Computed values

With HSE06 on r²SCAN geometries, we obtain for an O atom (bonded to 4 Ga; 3.25 Å from the defect) at an O vacancy holding one H (charge +1; as H on metal; the missing O was bonded to 1 In and 2 Ga; nearest metals Ga at 1.9 Å, In at 2.2 Å, Ga at 2.3 Å, Ga at 3.1 Å and Ga at 3.7 Å) in In-Ga-O in the amorphous phase (In:Ga at. ratio 1:2) (remark: such values missed their lab check; a learned potential made the glass) a C_Q (e²qQ/h) of ¹⁷O of 2.87 MHz.
With transition-state theory on HSE06-D3(BJ)//r²SCAN+rVV10 with a CCSD(T) cluster correction, we obtain for the etch step (*O)Si(OH)3 + H2O(g) + H2O(g) → *OH + H2O(g) + Si(OH)4(g) (H2O breaking the last Si-O back bond, with a second H2O as the proton's relay; once the site has reacted with 2 H2O) on amorphous SiO2 with 4.1 OH per nm² (at the Si that starts bonded to O at 1.62, O at 1.63, O at 1.63 and O at 1.63 Å, whose 1.63 Å bond breaks, 1.45 nm² cell) (remark: r2SCAN+rVV10 missed its lab check on barriers; one patch of a glass that a learned potential made; one site of one small amorphous model; the products lie above the transition state; the saddle may be that of another motion; the surface is metastable, as it has a lower form) a log10 of the elementary-step rate constant in s⁻¹ from the adsorbed state at T = 25 °C of -19.6, a log10 of the elementary-step rate constant in s⁻¹ from the adsorbed state at T = 250 °C of -6.3 and a log10 of the elementary-step rate constant in s⁻¹ from the adsorbed state at T = 600 °C of 0.7.
With DFT-r2SCAN, we obtain for NbN (Fm-3m) (in biaxial tension in (100), equal strains in the plane, free along its normal) (remark: in r2SCAN the structure is unstable, or nearly so, even before it's strained) an ε_zz at ε_xx = ε_yy = 0.8% of -0.3 %, an ε_zz at ε_xx = ε_yy = 2% of -0.8 %, an ε_zz at ε_xx = ε_yy = 4% of -1.6 %, an ε_zz at ε_xx = ε_yy = 6% of -2.4 %, an ε_zz at ε_xx = ε_yy = 8% of -3.2 % and an ε_zz at ε_xx = ε_yy = 10% of -3.9 %.
Calculations on a Si dangling bond (backed by two O and one Si) with B in place of the Si near the interface of SiO2 on Si(111) (1.4 Å into the amorphous SiO2 from interface 1) with DFT-r2SCAN (remark: one site in one model; shallow levels aren't counted) yield a stable charge state throughout the Si band gap of 0.00 e.
With HSE06 ΔSCF, we obtain for an O atom (bonded to 3 Hf at 2.15 to 2.60 Å and 1 In at 2.18 Å; 2.3 Å from the defect's centre; 0.4 Å into the amorphous HfO2 from the interface) at an O vacancy (charge +2; at the interface) in a stack of amorphous HfO2 on amorphous In2O3 (remark: atoms' shifts narrowly missed their lab check; one small model of the interface; includes a wider rearrangement of the stack; includes this model's interface dipole) an O 1s core-level shift with respect to the mean binding energy in the interior of a-In2O3 without the defect of 0.39 eV.
With DFT-HSE06, we obtain for an iron substitutional on lanthanum (FeLa) in hexagonal lanthana (P-3m1) (charge +2, spin 7/2, about Cs symmetry, nucleus: La with 7 O at 2.33 to 2.71 Å, 5.87 Å from the atom with the most spin, mean of 2 alike) a spin density integrated over the atom's Voronoi cell of 0.011 electrons, a PAW-sphere s spin population of the atom of 0.001 electrons, a p-projected spin magnetization within the atom's PAW sphere of 0.009 electrons, a d-orbital spin population in the atom's PAW sphere of -0.002 electrons and a f-orbital spin population in the atom's PAW sphere of 0.003 electrons.
With harmonic transition-state theory on RPBE//rev-vdW-DF2, we obtain for the reaction IrCp(CO)2* + O* → IrCp(CO)* + CO2* on Ir(111) precovered with 5.0 O per nm² (1.61 nm² cell) (remark: an adsorbate's ring lies on the surface, and has nearly left its metal; may be too fast, as any rise to the separated fragments isn't counted) a log10 of the forward rate constant in s⁻¹ at 200 °C, per site at unit coverages of -3.3, a log10 of the forward rate constant in s⁻¹ at 300 °C, per site at unit coverages of -0.3 and a log10 of the forward rate constant in s⁻¹ at 400 °C, per site at unit coverages of 1.8.
Calculations on the reaction ZrBr4* + AlCl3* → AlBrCl3* + ZrBr3* on Al-terminated D023-ZrAl3(110) with r²SCAN+rVV10//rev-vdW-DF2 (remark: the same calculation in rev-vdW-DF2 missed its lab check; a lower path, on which other bonds change too, may exist; a reactant or product has no intact minimum) yield a reaction barrier referenced to the separately adsorbed reactants of 2.40 eV.
Calculations on an O atom (neighbours Ga at 1.86 Å (which has 5 O), Zn at 2.03 Å (5 O), In at 2.10 Å (6 O); 2.85 Å from the defect) at interstitial H (charge -1; as H on metal; nearest metals Zn at 1.7 Å, Zn at 2.0 Å, In at 2.4 Å, In at 2.8 Å and Ga at 3.6 Å) in a-In–Ga–Zn–O with cation ratio In:Ga:Zn = 2:3:1 with DFT-r2SCAN (remark: such values missed their lab check; a learned potential made the glass; usually not the lowest form at this charge; includes a lasting rearrangement of the glass) yield a C_Q (e²qQ/h) of ¹⁷O of 4.57 MHz and an EFG asymmetry parameter η of 0.38.
With r²SCAN ΔSCF on r²SCAN+rVV10 geometries, we obtain for a C atom (in C8H13Pt; bonded to 3 H and C) of reacted Pt(MeCp)Me3 (split into C8H13Pt (on Ga and N) and CH3 (on Ga)) on pristine GaN(10-10) (coverage 1.01 per nm²) (remark: its lab check passed, but had no case like this; other products may be lower) an E_B(C 1s) (adsorbate-free surface E_vac = 0, calibrated to one experimental line) of 290.22 eV.
Calculations on SiH4/TaSi2(10-12) (Si termination, CH3 precoverage 7.9 nm⁻²) (1.53 nm² cell) with rev-vdW-DF2 (remark: this method missed its lab check on clean surfaces; the surface itself rearranges; the layer rearranges into a higher form than its reference, and a lower one may exist; it may split as it lands; the layer has a lower arrangement that the search missed) yield an adsorption energy ΔE_ads (exothermic negative) of -0.81 eV.
With HSE06 (relaxed in HSE06), we obtain for the V_O+H complex in a-InTiO with In:Ti = 5:1 (Fermi level at the conduction band minimum, against ½O2 and ½H2) (remark: a learned potential made the glass; not checked against measurements; single trapped electrons weren't searched, and may be lower in hybrids; some of its traps are shallow in r2SCAN, and may ionise in a larger cell; at some sites another trap is over 1 eV lower) a standard deviation of the site-dependent formation energy for the charge state q = -1 of 0.78 eV.
With RPBE on r²SCAN geometries, we obtain for Mn in solid solution in zirconium (P6_3/mmc) (remark: the same calculation in r2SCAN missed its lab check on differences between solutes) an equilibrium vacancy-mechanism diffusion activation energy Q, measured from its lowest-energy site of 2.91 eV.
Calculations on a random atom in amorphous In-Ga-Zn oxide (In:Ga:Zn = 10:1:1) (defect-free) with LAK ΔSCF on r²SCAN geometries (remark: not checked against measurements; a learned potential made the glass) yield a Ga 2p XPS binding-energy shift from the element's mean in the defect-free film (14-site average) of 0.02 eV, a Ga 2p core-level binding energy shift relative to the Ga average in the defect-free film (minimum over 14 sites) of -0.35 eV, a ΔBE(Ga 2p) relative to the Ga mean in the defect-free film (max of 14 sites) of 0.43 eV, a 1σ of the Ga 2p CLS (N = 14 sites) of 0.20 eV, a mean shift in Ga 2p core-electron binding energy (ΔCEBE) across the 9 sites whose first coordination shell is 4 O, measured from the Ga average in the defect-free film of 0.02 eV and a mean shift in Ga 2p core-electron binding energy (ΔCEBE) across the 5 sites whose first coordination shell is 5 O, measured from the Ga average in the defect-free film of 0.02 eV.
With r²SCAN on HSE06 geometries, we obtain for a gallium substitutional on silicon next to a fluorine substitutional on carbon (GaSi–FC) in 4H-silicon carbide (4H polytype, charge +1, spin 1/2, on the hexagonal site of Si and the quasi-cubic site of C, about C1 symmetry, nucleus: F with 2 Si at 1.87 to 1.88 Å, part of the defect, 2.57 Å from the atom with the most spin) (remark: this charge is never the stable one) a spin density integrated over the atom's Voronoi cell of 0.117 electrons.
With DFT-PBEsol, we obtain for the band of the symmetric Ta-N stretch of NH bonded to three Ta (mixed with the skeletal bend at NH bonded to three Ta; 11 modes per cell) on θ-TaN(0001), with a full layer of NH in the places of the next N (0.9 nm² cell) (remark: such values missed their lab check in r2SCAN+rVV10; an idealized termination) an intensity-weighted ⟨ν̃_harm⟩ of 587 1/cm.
Calculations on an ordered monolayer of the amine C4H11N (R-NH2 → RNH2*, R = butyl) on bare Ga2O3(010) in its β phase (4.37 molecules per nm², 3 per cell) with rev-vdW-DF2 (remark: this kind of calculation missed its lab check; such tilts were far too large; includes a rearrangement of the surface) yield an average angle between the molecular tails and the surface normal of 51 degrees.
With RPBE//r²SCAN+rVV10, we obtain for the reaction HF(g) → HF(surface, split or whole) on initially bare diamond(100), with symmetric dimers (2×1), after adsorbing 11.9 HF per nm² (1.01 nm² cell) (remark: r2SCAN+rVV10 missed its lab check on metals; r2SCAN+rVV10's magnetism here may be an artefact) a mean ΔE_rxn from zero up to this coverage of -1.82 eV and a mean ΔE_rxn from 7.9 nm⁻² up to this coverage of -0.13 eV.
With r²SCAN with HSE06 band edges, we obtain for Zn on Ba's site in rhombohedral BaTiO3 (R3m) (with the pure elements as reservoirs) (remark: not checked against measurements) a formation energy for E_F in the middle of the band gap of 5.49 eV and a lowest-formation-energy charge state at midgap of 0.00 e.
Calculations on the vapor-phase oxidative addition (OA) step Mo(C6H6)(CO)2 + CH3OH → MoH(C6H6)(CH3O)(CO)2 with PBE0-D3(BJ)//ωB97X-D3(BJ) (remark: the same calculation in ωB97M-V missed its lab check on transition metals' reaction enthalpies; the path may end in a higher isomer of the product) yield a molar reaction enthalpy Δ_rH at T = 298 K of -53.2 kJ/mol.
With r²SCAN+rVV10, we obtain for a 6-atom Zn cluster on TiN(111) capped by 1 ML F occupying the N sites of the following layer (lowest heaped or upright form) (remark: an idealized termination) a r_min(Zn-Zn) within the cluster of 2.56 Å, a distance to the nearest surface F atom of 3.21 Å, a cluster charge by Bader (QTAIM) partitioning of 0.15 e, a net spin magnetisation of the cluster by Hirshfeld partitioning of 0.0 Bohr magnetons and a cluster/support interaction energy with the isolated cluster kept at its adsorbed geometry (positive for attraction) of 0.67 eV.
With DFT-PBEsol, we obtain for the band of the C-H stretch of CH bonded to two C and Ru (5 modes per cell) at the reacting site after the step O-H* + RuCp2 → O-Ru(C5H5)* + CpH on hydroxyl-terminated monoclinic HfO2(-111) with 2.3 terminal and 2.3 bridged OH per nm² (1.3 nm² cell) (remark: the product may have lower forms) a bond length averaged over the stretching bonds of 1.093 Å.
With DFT-r2SCAN, we obtain for interstitial Bi in WN (Pm-3m) (remark: not checked against measurements; it pushes an atom of W off its site) a solution energy of Bi relative to bulk Bi of 7.33 eV.
Calculations on a zinc substitutional on yttrium (ZnY) in cubic yttria (charge +2, spin 3/2, on the Y site with 6 O at a mean 2.28 Å, about C3 symmetry, nucleus: O with 1 Zn at 1.94 Å and 3 Y at 2.30 to 2.36 Å, 2.91 Å from the atom with the most spin, mean of 3 alike) with DFT-HSE06 (remark: a lower, rearranged state exists; the ground state is unsure) yield an a_iso(¹⁷O) of -2.08 MHz, a uniaxial hyperfine constant b of the oxygen-17 nucleus (A∥ = a + 2b) of -2.50 MHz, a nuclear quadrupole coupling constant of ¹⁷O of -3.29 MHz, an EFG asymmetry parameter η of 0.40, a spin density integrated over the atom's Voronoi cell of 0.048 electrons and a PAW-sphere s spin population of the atom of 0.001 electrons.
With RPBE//rev-vdW-DF2, we obtain for the reaction SiH2I2* → SiHI2* + H* on Si-terminated tetragonal MoSi2(112) precovered with 3.6 (Cp) per nm² (1.65 nm² cell) (remark: the layer rearranges into a higher form than its reference, and a lower one may exist; the search may have missed a lower arrangement of the layer; the barrier may be too low, as DFT didn't follow the whole path) a reverse activation barrier from the separately adsorbed products of 0.94 eV and an energy of the activated complex relative to the reactant in the gas phase of 2.32 eV.
With rev-vdW-DF2, we obtain for the reaction W((CH3)3CN)2(N(CH3)2)2(g) + 6 O2(g) → W(s) + 12 CO(g) + 15 H2(g) + 2 N2(g) (remark: this method missed its lab check, putting depositions too far uphill) a ΔE_elec of reaction of -2.82 eV, a ΔG at 200 °C with each gas at 1 bar of -20.84 eV, a ΔG at 300 °C with each gas at 1 bar of -23.84 eV and a ΔG at 400 °C with each gas at 1 bar of -26.86 eV.
With HSE06-D3(BJ) on r²SCAN+rVV10 geometries, we obtain for 1L MgBr2 on 1L ZrSe2 in parallel orientation with AbC BcA registry (sites lettered from the bottom, anions in capitals, strained to a common lattice) (remark: not checked against measurements) a Δφ (electrostatic potential in vacuum, above minus below) of 54.2 mV.
Calculations on the band of the antisymmetric N-C stretch of CH3 bonded to N (mixed with the rock of CH3 bonded to N; the lower in wavenumber of 2 such; one mode per cell) at the reacting site before the step SiMe3* → SiMe2* + Me* (earlier: SiMe3(NMe2) dissociates at its bond to NMe2) on adsorbate-free Al(111) (1.1 nm² cell) with r²SCAN+rVV10 yield a bond length averaged over the stretching bonds of 1.474 Å, a longitudinal Cartesian force constant between the bonded atoms of 17.3 eV/Å² and a fraction of the band's vibrational character from the assigned motion of 50 %.
Calculations on N on O's site with added H near the interface of amorphous Al2O3 on β-Ga2O3(-201) (5.9 Å into the β-Ga2O3 from interface 1) with DFT-HSE06 (remark: one site in one model; its depth differs with its charge; not checked against measurements) yield a binding energy with respect to atomic H (positive = exothermic binding), q = +1 → +1 of 4.43 eV, a binding energy with respect to atomic H (positive = exothermic binding), q = 0 → 0 of 4.26 eV, a binding energy (positive if bound) relative to a free H atom (Fermi level at the VBM of β-Ga2O3) of 4.43 eV, a binding energy (positive if bound) relative to a free H atom (Fermi level at mid-gap of β-Ga2O3) of 3.84 eV and a binding energy (positive if bound) relative to a free H atom (Fermi level at the CBM of β-Ga2O3) of 1.74 eV.
With DFT-PBEsol, we obtain for iron cluster (n = 2) on a monolayer MoTe2 support (lowest form found, unreacted with the surface) (remark: the same calculation in r2SCAN+rVV10 missed its lab check; an atom lies within the surface; includes the cost of raising sunken adatoms to the surface; rests on an intact structure that is metastable against reacting with the surface) an energy released per atom when isolated adatoms aggregate into the cluster (positive if exothermic) of -1.07 eV and a dissociation energy for loss of one atom as an isolated adatom of -2.14 eV.
Calculations on a Zn atom (bonded to 4 O; 3.92 Å from the defect) at interstitial H (charge -1; as H on metal; nearest metals Zn at 1.7 Å, In at 2.1 Å, In at 2.2 Å, In at 3.0 Å and In at 3.0 Å) in In-Zn-O in the amorphous phase (In:Zn at. ratio 2:1) with DFT-r2SCAN (remark: not checked against measurements; a learned potential made the glass; usually not the lowest form at this charge; without the cell's charged background, about 0.2 eV higher per unit of positive charge; with the core hole its sign may differ) yield an initial-state Zn 1s core-level binding energy shift relative to the Zn average in the defect-free film of -0.05 eV and a Zn 1s binding energy shift in the initial-state approximation, relative to the same atom without the defect of 0.00 eV.
Calculations on Mn on Zn's site in wurtzite ZnO (P63mc) (neutral, 5 unpaired electrons, 1e20 defects/cm³, averaged over directions) with r²SCAN + T-matrix and Boltzmann transport (remark: this method missed its lab check; leaves out scattering by the defect's spin or reorientation) yield a LTC at 300 K with the defect modelled solely by its mass difference ΔM of 47.7 W m-1 K-1 and a κ_L (300 K, defect IFC perturbation only) of 44.6 W m-1 K-1.